DFT results

Calculations on the (110) surface of Mg5Sc4 (I4/mmm) (13.3 Å film) with DFT-r2SCAN yield a vacuum work function of 3.3 eV.